First-principles data

crystalline HfF4 (space group C2/c), etch reaction HfF4(s) + H2O(g) → HfF3(OH)(g) + HF(g) / HSE06-D3(BJ)//r²SCAN+rVV10 (remark: only r2SCAN+rVV10 has a lab check's verdict) / ΔE_rxn per atom removed (overall reaction) 2.83 eV
chlorinated monoclinic HfO2(-111), with 9.2 Cl per nm², reaction Hf* + 4 Cl* + 3 H2O(g) → Hf vacancy + HfCl(OH)3(g) + 3 HCl(g) at a top Hf atom (originally bonded to 4 O and 3 Cl), 1.31 nm² cell / HSE06-D3(BJ)//r²SCAN+rVV10 (remark: r2SCAN+rVV10 missed its lab check on which materials etch; includes the strain of a crowded layer; may include a rearrangement of the surface) / ΔE_rxn per atom removed (overall reaction) 2.94 eV
F-terminated m-HfO2(-111) (18.3 F nm⁻²), reaction Hf* + 4 F* + H2(g) → Hf vacancy + HfHF3(g) + HF(g) at a top Hf atom (originally bonded to 6 F; already out on the surface, 6.3 Å from its lattice site), restructured surface, 1.31 nm² supercell / RPBE//r²SCAN+rVV10 (remark: r2SCAN+rVV10 missed its lab check on which materials etch; the surface has many rebuilt forms, and lower ones may exist; the surface is metastable, as it has a lower form) / ΔE_rxn per atom removed (overall reaction) 2.89 eV
bulk Ni (space group Fm-3m), etch reaction Ni(s) + 2 HCl(g) + 2 PMe3(g) → NiCl2(PMe3)2(g) + H2(g) / RPBE//r²SCAN+rVV10 (remark: only r2SCAN+rVV10 has a lab check's verdict; another spin state is close in energy) / ΔE_rxn per atom removed (overall reaction) -1.49 eV
crystalline LaF3 (space group P-3c1), etch reaction LaF3(s) + NH3(g) → LaF2(NH2)(g) + HF(g) / ωB97M-V//r²SCAN+rVV10 (remark: only r2SCAN+rVV10 has a lab check's verdict) / ΔE_rxn per atom removed (overall reaction) 6.26 eV
crystalline SnF4 (space group I4/mmm), etch reaction SnF4(s) + 2 H(Me2amd)(g) → SnF2(Me2amd)2(g) + 2 HF(g) (Me2amd = N,N'-dimethylacetamidinate) / HSE06-D3(BJ)//r²SCAN+rVV10 (remark: only r2SCAN+rVV10 has a lab check's verdict) / ΔE_rxn per atom removed (overall reaction) 0.91 eV
crystalline ScF3 (space group Pm-3m), etch reaction ScF3(s) + 2 N2H4(g) → ScF3(N2H4)2(g) / RPBE//r²SCAN+rVV10 (remark: only r2SCAN+rVV10 has a lab check's verdict) / ΔE_rxn per atom removed (overall reaction) 0.52 eV
(110) surface of ZnF2, reaction Zn* + 2 F* + 2 Hdmae(g) → Zn vacancy + Zn(dmae)2(g) + 2 HF(g) (dmae = 2-dimethylaminoethoxide) at a top Zn atom (originally bonded to 5 F), surface unit cell of 1.65 nm² / rev-vdW-DF2//r²SCAN+rVV10 (remark: r2SCAN+rVV10 missed its lab check on which materials etch) / ΔE_rxn per atom removed (overall reaction) 2.84 eV